Computed values

- ordered SnSe0.25Te0.75 (space group P2/c): GGA-PBEsol calculated energy separation between the highest filled and lowest empty states 0.000 eV
- Ta2ZrMgO8 (space group P2), N(O) center (site 2 of 4), site fraction 1/16: optB88-vdW calculated energy separation between the highest filled and lowest empty states 0.626 eV
- Ga3In2As3Sb2 (space group Cm), neutral V(As) center (next to 3 Ga and 1 In), 30-atom simulation cell: HSE06 hybrid DFT calculated energy separation between the highest filled and lowest empty states 0.000 eV
- Pb8S4SeTe3 (space group P-1), neutral Pb(S) center (site 1 of 2), 32-atom simulation cell: GGA-PBEsol calculated energy separation between the highest filled and lowest empty states 0.000 eV
- ZnBaO2 (space group Pnma), N(O) center (3-fold site), site fraction 1/16: HSE06 hybrid DFT calculated energy separation between the highest filled and lowest empty states 1.943 eV, total spin moment m_s of the cell 1 μ_B, maximum local spin moment 0.524 μ_B
- FeNa4O3 (space group Cc), neutral Fe(i) center, 48-atom simulation cell: DD-RSH-CAM calculated energy separation between the highest filled and lowest empty states 0.593 eV, total spin moment m_s of the cell 26 μ_B, maximum local spin moment 3.783 μ_B
- BiInRb2Br6 (space group R3), Ba(Rb) center (site 1 of 2), site fraction 1/6: DD-RSH-CAM calculated energy separation between the highest filled and lowest empty states 0.000 eV, total spin moment m_s of the cell 1 μ_B, maximum local spin moment 0.423 μ_B
- stannite Cu2CdGeSe4 (space group I-42m), Mn substituting for Cd, 1 in 4: DFT-LDA calculated energy separation between the highest filled and lowest empty states 0.000 eV
- ordered CdSe0.25Te0.75 (space group Pc), Bi(Te) center (site 2 of 3), site fraction 1/12: r2SCAN+rVV10 calculated energy separation between the highest filled and lowest empty states 0.000 eV
- ordered Sn0.4375Ge0.4375Si0.125 (space group P3m1), In(Ge) center (site 3 of 7), site fraction 1/21: SOGGA calculated energy separation between the highest filled and lowest empty states 0.000 eV
- MoW3S5Te3 (space group Pm): HSE06+D3(BJ) calculated energy separation between the highest filled and lowest empty states 0.279 eV
- Zr3Ba2O8 (space group C2/m), neutral V(Ba) center, 26-atom simulation cell: DD-r2SCANH calculated energy separation between the highest filled and lowest empty states 3.276 eV, total spin moment m_s of the cell 2 μ_B, maximum local spin moment 0.875 μ_B
- 3R-InSe, Pt(In) center (site 2 of 2), site fraction 1/14: HSE06 hybrid DFT calculated energy separation between the highest filled and lowest empty states 0.647 eV, total spin moment m_s of the cell 1 μ_B, maximum local spin moment 0.465 μ_B
- Sn2AgAs3 (space group Cc), Al(Sn) center (site 2 of 2), site fraction 1/12: DFT-LDA calculated energy separation between the highest filled and lowest empty states 0.000 eV
- Sn3Pb4Te7 (space group P-1), neutral V(Te) center (next to 2 Pb and 4 Sn), 28-atom simulation cell: HSE06 hybrid DFT calculated energy separation between the highest filled and lowest empty states 0.185 eV
- Zn2VO4 (space group Imma), Ga substituting for Zn (6-fold site), 1 in 8: HSE06 hybrid DFT calculated energy separation between the highest filled and lowest empty states 0.000 eV, total spin moment m_s of the cell 5 μ_B, maximum local spin moment 1.060 μ_B
- Al5Mn (space group P-62m): HISS calculated energy separation between the highest filled and lowest empty states 0.037 eV
- CaSrSb (space group I4/mmm), Pb(Sb) center, site fraction 1/10: vdW-DF-cx calculated energy separation between the highest filled and lowest empty states 0.000 eV
- GaIn2BAs4 (space group Pm), N(As) center (site 7 of 8), site fraction 1/16: r2SCANh calculated energy separation between the highest filled and lowest empty states 0.187 eV
- alpha-TeO2 (space group P41212), Pd(Te) center, site fraction 1/8: RS-DDH calculated energy separation between the highest filled and lowest empty states 2.070 eV
- epsilon-FeSi (space group P213), Ir substituting for Si, 25% Ir: r2SCAN+rVV10 calculated energy separation between the highest filled and lowest empty states 0.000 eV
- CoVSi (space group R-3m): DFT-LDA calculated energy separation between the highest filled and lowest empty states 0.145 eV
- MgBi4O8 (space group P1): HSE06 hybrid DFT calculated energy separation between the highest filled and lowest empty states 1.863 eV
- Ti23PbAl8O4 (space group P4mm): r2SCAN+rVV10 calculated energy separation between the highest filled and lowest empty states 0.000 eV